Calculated properties

r2SCAN run on Cs2SmSc2SbO8 (space group P-1) finished: ρ = 4.79 g/cc, ΔE vs. competing phases = 78 meV/atom
r²SCAN+U run on Cs2KFeF6 (space group P4/mmm) finished: V/N = 18.8 A^3/atom
r2SCAN run on Li2ZnGe3 (space group P3m1) finished: modulus of rigidity (G) = 33 GPa, E = 83 GPa
r²SCAN+rVV10 run on CuFeSiO4 (space group I-4) finished: max. atomic moment = 3.65 Bohr magnetons, magnetisation μ0M = 0.00 T, E(lowest non-FM order) − E(FM) = -6 meV per magnetic atom
r2SCAN run on WBeB (space group P4/nmm) finished: modulus of rigidity (G) = 213 GPa, E = 507 GPa
r2SCAN run on chalcopyrite MgSnP2 finished: net spin moment = 0.00 μB/atom
r²SCAN linear response run on KMnAs (space group P4/nmm), transition: Néel finished: Weiss constant θ from linear-response Jij = -1818 K, spin-wave bandwidth (linear response) = 118 meV, spin-wave velocity (linear response) = 35.4 km s⁻¹
r2SCAN run on LiHS (space group P4_122) finished: formation energy = -0.87 eV atom⁻¹; vs experimental value: LiHS (phase not stated): formation enthalpy = -60.1 kcal/mol (298 K)
r2SCAN run on LiPbOBr (space group Pnma) finished: ρ = 5.66 g/cc, ΔE vs. competing phases = -3 meV/atom, cohesion energy = 3.66 eV atom⁻¹
r2SCAN run on chalcopyrite AgGaTe2 finished: ρ = 5.85 g/cc, ΔE vs. competing phases = -40 meV/atom, cohesion energy = 2.90 eV atom⁻¹; vs experimental value: density = 5.96 g/cm³ (chalcopyrite), cohesive energy = 2.81 eV per atom (heat of atomization)
PBE run on K2SiAs2 (space group Ibam) finished: computed smallest valence-to-conduction band separation at the same k-point = 1.33 eV
rev-vdW-DF2 run on NaAsSeS (space group Pm) finished: V/N = 23.6 A^3/atom
r2SCAN run on KSr2Bi6 (space group Cmcm) finished: V/N = 34.8 A^3/atom
r2SCAN run on Ca2Ir3Pt6B6 (space group P6/mmm) finished: V/N = 14.4 A^3/atom
r²SCAN+rVV10 run on KBa2GdTe4 (space group I-4m2) finished: ρ = 5.23 g/cc, cohesion energy = 4.22 eV atom⁻¹
r2SCAN run on Ti4Ni7In4 (space group P-43m) finished: V/N = 14.7 A^3/atom
r2SCAN run on LiCo3CrS5 (space group R-3m) finished: V/N = 17.1 A^3/atom
r²SCAN+rVV10 run on Sr3In2As4 (space group Pnnm) finished: formation energy = -1.07 eV atom⁻¹
r2SCAN run on Zr5FeSb3 (space group P6_3/mcm) finished: max. atomic moment = 2.42 Bohr magnetons, magnetisation μ0M = 0.00 T, unsigned degree of spin polarisation at EF = 0.0 %, E(lowest non-FM order) − E(FM) = -10 meV per magnetic atom
r²SCAN+U run on K2MnV2O7 (space group C2/m) finished: V/N = 15.8 A^3/atom
r²SCAN+D4 run on OH2I2Cl (space group C2), no spin finished: computed bandgap = 1.42 eV
PBE run on Heusler Co2MnSb (space group Fm-3m) finished: formation energy = -0.05 eV atom⁻¹
HSE06 run on CuGaBr4 (space group P-42c) finished: computed smallest valence-to-conduction band separation at the same k-point = 3.31 eV
PBE run on half-Heusler TmPdSb (remark: 4f levels left out) finished: computed smallest valence-to-conduction band separation at the same k-point = 0.65 eV